Computed values

Crystal	Symmetry	Case	Theory	Remark	Result
CH3CHCH* dissociation to CH3CHC* + H* at the (0001) surface of cobalt	-	-	r2SCAN+rVV10//rev-vdW-DF2	not checked against measurements	reaction energy (each species adsorbed separately) -0.20 eV
Ti-covered hcp Ru(10-10), coverage of one Ti atom per surface cell	-	slab cut with the second layer 0.78 Å beneath the top one, 92 Å² in-plane cell	r²SCAN	-	mean Ru-Ti bond length between added atoms and the substrate 2.49 Å
4H-SiC	-	Si-site Fe (Fe_Si), hexagonal Si position in the 4H lattice, charge q = -1, 5 unpaired e⁻	HSE06	-	distance from Fe to C (the 4 nearest C) 1.99 Å; stretching force constant between Fe and C (the 4 nearest C) 9.2 eV/Å²
wurtzite ZnO	P63mc	Se on O's site, charge +1, spin 1/2, about C1 symmetry, nucleus: Zn with 3 O at 1.92 to 1.93 Å and 1 Se at 2.49 Å, 2.49 Å from the atom with the most spin	HSE06	the isotropic part lacks core polarization	isotropic ⁶⁷Zn hyperfine coupling a -40.6 MHz; axial ⁶⁷Zn hyperfine coupling b (A∥ = a + 2b) 7.45 MHz
amorphous In-Ga-Zn oxide (In:Ga:Zn = 2:1:1)	-	O atom (neighbours Ga at 1.85 Å (which has 4 O), Zn at 1.95 Å (4 O), Zn at 2.05 Å (5 O), Zn at 2.07 Å (4 O); 2.57 Å from the defect) at interstitial H (charge -1; as H on metal; nearest metals Zn at 1.7 Å, Zn at 1.8 Å, In at 2.1 Å, In at 3.1 Å and In at 3.3 Å)	HSE06 ΔSCF on r2SCAN geometries	not checked against measurements; a learned potential made the glass; usually not the lowest form at this charge; without the cell's charged background, about 0.2 eV higher per unit of positive charge	core-level O 1s binding-energy shift (relative to its element's mean in the defect-free film) 0.22 eV
bare (100) face of TiN	-	H2O adsorbed on a full inhibitor layer of acetylacetone (enol) (bound by Hacac → C5H7O2* + ½ H2; 3.4 per nm²), 1.78 nm² supercell, gas pressure 10 Pa	transition-state theory on rev-vdW-DF2//r2SCAN+rVV10	r2SCAN+rVV10 missed its lab check on layers' densities and losses	log10 of the equilibrium fractional coverage by the intact molecule, ignoring reactions (250 °C) -3.5
bare Cu(111)	-	Si atom (bonded to 4 H, and to 2 Cu of the surface) of intact adsorbed SiH4, coverage 1.14 per nm²	r2SCAN ΔSCF on r2SCAN+rVV10 geometries	not checked against measurements	core-level Si 2p3/2 binding-energy shift (relative to Si bonded to 4 H in gaseous SiH4, after adding the adsorbate-free surface's work function) -2.14 eV; initial-state part of the Si 2p3/2 shift (relative to Si bonded to 4 H in gaseous SiH4, after adding the adsorbate-free surface's work function) 1.38 eV; final-state (screening) part of the Si 2p3/2 shift (relative to Si bonded to 4 H in gaseous SiH4, after adding the adsorbate-free surface's work function) -3.52 eV
gas-phase reaction BCl2(SH) → BCl2 + SH	-	-	ωB97M-V//PBE0-D3(BJ)	not checked against measurements	bond dissociation enthalpy at 298 K 445.1 kJ/mol; Gibbs energy of reaction at 298 K and 1 bar 399 kJ/mol; Gibbs energy of reaction at 500 K and 1 bar 367 kJ/mol; Gibbs energy of reaction at 700 K and 1 bar 336 kJ/mol
Cu2O(100) model of the Cu native oxide, with 5.6 bridging OH sites per nm²	-	reaction O-[C4H12NSi]* + Ru(EtCp)2 → O-Ru(EtCp)* + [C4H12NSi]EtCp (Ru(EtCp)2 = bis(ethylcyclopentadienyl)ruthenium) at a full inhibitor layer of bis(dimethylamino)dimethylsilane (bound by SiMe2(NMe2)2 + H* → SiC4H12N* + C2H7N; 1.4 per nm²), 1.43 nm² supercell, gas pressure 10 Pa	transition-state theory on optB88-vdW//r2SCAN+rVV10	not checked against measurements; from a constrained structure, not a true saddle; with estimated vibrations	log10 of the rate constant of the reaction from the adsorbed state in s⁻¹ (250 °C) -29.1
bare AlN(10-10)	-	band of the Mo-Cl stretch of Cl bonded to Mo (mixed with the motion of the slab's own bonds; one mode per cell) at the reacting site after the step MoO2Cl2 → MoO2Cl* + Cl*, cell area 0.9 nm²	rev-vdW-DF2	the product may have lower forms; less sure, as it couples to atoms that were held	harmonic wavenumber 406 cm-1
non-crystalline In–Ga–Zn oxide with [In]:[Ga]:[Zn] = 3:1:1	-	O atom (bonded to 2 In and 1 Ga; 3.08 Å from the defect) at an O vacancy holding one H (charge +1; as H on metal; the missing O was bonded to 2 In and 1 Ga; nearest metals Ga at 1.6 Å, In at 2.2 Å, In at 2.6 Å, In at 3.2 Å and In at 3.6 Å)	r²SCAN	not checked against measurements; a learned potential made the glass; without the cell's charged background, about 0.2 eV higher per unit of positive charge; with the core hole its sign may differ	initial-state O 1s binding-energy shift (relative to its element's mean in the defect-free film) -0.02 eV; initial-state O 1s binding-energy shift (relative to the same atom without the defect) 0.03 eV
wurtzite GaN	P63mc, hexagonal	F–vacancy defect pair (F_N–v_Ga), charge +2, spin 3/2, about Cs symmetry, nucleus: F with 3 Ga at 2.09 to 2.14 Å, part of the defect, 3.56 Å from the atom with the most spin	HSE06	a state with opposed spins is lower; the ground state is unsure; in a test radical the isotropic part was over 25% off the all-electron value	principal ¹⁹F hyperfine value (smallest in size) -1.71 MHz; principal ¹⁹F hyperfine value (middle in size) -2.17 MHz; principal ¹⁹F hyperfine value (largest in size) 4.67 MHz; core-polarization part of the isotropic ¹⁹F hyperfine coupling -1.39 MHz